Simulation summary

CuAlS2 (space group P42/m); r2SCAN; density: 2.700 g/cm³; mean distance to the nearest neighbour: 2.179 Å; lattice constant a: 5.670 Å; lattice constant c: 5.917 Å; mean distance from S to its 3 nearest neighbours: 2.236 Å [measured: CuAlS2 (chalcopyrite, I-42d): density 3.47 g/cm³]
PdSn2 (space group Pnnm); r2SCAN; density: 8.408 g/cm³; mean distance to the nearest neighbour: 2.710 Å; lattice constant a: 6.436 Å; lattice constant b: 6.519 Å; lattice constant c: 3.237 Å; mean distance from the Sn site to its 4 nearest neighbours: 2.767 Å
Al5As3O3 (space group Pmm2); r2SCAN; density: 3.212 g/cm³; mean distance to the nearest neighbour: 1.971 Å; lattice constant a: 3.591 Å; lattice constant b: 10.90 Å; lattice constant c: 5.386 Å; mean distance from the As site to its 4 nearest neighbours: 2.412 Å
Si3Ge7 (space group R3m); r2SCAN; density: 4.487 g/cm³; mean distance to the nearest neighbour: 2.416 Å; lattice constant a: 3.959 Å; lattice constant c: 48.48 Å; mean distance from the Si site to its 4 nearest neighbours: 2.407 Å
CoPd5GeSi2 (space group Amm2); PBEsol; density: 9.696 g/cm³; mean distance to the nearest neighbour: 2.380 Å; lattice constant a: 3.585 Å; lattice constant b: 11.11 Å; lattice constant c: 6.189 Å; mean distance from the Co site to its 4 nearest neighbours: 2.301 Å
WReTeSe3 (space group Pmn2_1); r2SCAN+rVV10; density: 9.296 g/cm³; mean distance to the nearest neighbour: 2.534 Å; lattice constant a: 3.343 Å; lattice constant b: 5.767 Å; lattice constant c: 13.61 Å; mean distance from Te to its 3 nearest neighbours: 2.699 Å
InScAlN3 (space group C2/m); HSE06; density: 5.918 g/cm³; mean distance to the nearest neighbour: 2.130 Å; lattice constant a: 10.30 Å; lattice constant b: 3.116 Å; lattice constant c: 8.873 Å; β of the conventional cell: 115.6 °
Ag2Cu2Al5In3 (space group Fmm2); r2SCAN; density: 5.977 g/cm³; mean distance to the nearest neighbour: 2.568 Å; lattice constant a: 8.528 Å; lattice constant b: 8.533 Å; lattice constant c: 12.56 Å; mean distance from In to its 10 nearest neighbours: 2.909 Å
L12 yttrium trialuminide; r2SCAN; density: 3.693 g/cm³; mean distance to the nearest neighbour: 3.000 Å; lattice constant a: 4.243 Å; shortest distance from Al to another atom: 3.000 Å [measured: YAl3 (phase not stated): density 3.613 g/cm³ (X-ray density)]
Hg3Be2Se5 (space group R3m); r2SCAN; density: 6.942 g/cm³; mean distance to the nearest neighbour: 2.413 Å; lattice constant a: 4.039 Å; lattice constant c: 51.53 Å; mean distance from the Be site to its 4 nearest neighbours: 2.365 Å
scandium orthotantalate (space group C2/m); r2SCAN; density: 5.871 g/cm³; mean distance to the nearest neighbour: 1.934 Å; lattice constant a: 12.88 Å; lattice constant b: 3.900 Å; lattice constant c: 6.832 Å; β of the conventional cell: 107.2 °
MgHgZn2Se4 (space group P3m1); r2SCAN; density: 5.526 g/cm³; mean distance to the nearest neighbour: 2.509 Å; lattice constant a: 4.128 Å; lattice constant c: 13.67 Å; mean distance from the Se site to its 4 nearest neighbours: 2.543 Å